[r2SCAN] K6FeSi8 in P-1: density = 1.87 g/cm³, energy above competing phases = 134 meV/atom, cohesive energy = 3.18 eV/atom
[r2SCAN] Na8Al6Si6O25 in #195: density = 2.17 g/cm³, energy above competing phases = 61 meV/atom, cohesive energy = 5.72 eV/atom
[r2SCAN] TaO(PO4) in Pnma: density = 4.75 g/cm³, energy above competing phases = -181 meV/atom, cohesive energy = 6.43 eV/atom
[HSE06] hingganite-(Y) (YBeSiO4(OH)): calculated least direct gap = 6.92 eV
[r2SCAN] Na7Cu3HgP4 in #1: shear modulus = 18 GPa, Young's modulus = 45 GPa
[r2SCAN+rVV10] Be3BPON4 in #4: density = 3.26 g/cm³, energy above competing phases = 56 meV/atom, cohesive energy = 5.92 eV/atom
[r2SCAN] Lu2Mg5O8 in I4/mmm: formation energy = -3.08 eV per atom
[r2SCAN] Sr3RhPt2Sn3 in P-62m, (10-10) surface: surface energy = 0.83 J/m²
[r2SCAN] zinc silicon diarsenide (ZnSiAs2) in #112: volume = 21.4 Å³ per atom
[r2SCAN+rVV10, against HSE06's band edges] lead(II) titanate (PbTiO3) in #148, N incorporated on the O sublattice: defect's donor level, below the conduction-band bottom = 2.50 eV, defect's acceptor level, above the valence-band top = 0.55 eV, defect's deepest level, from the nearer band edge = 0.55 eV, peak energy of the acceptor's emission = 1.64 eV, defect's classical barrier to capture = 0.76 eV
[r2SCAN] LuAl(BO3)2 in #148: calculated band gap = 6.49 eV
[r2SCAN] Ba5Pa4O15 in #165: shear modulus = 48 GPa, Young's modulus = 123 GPa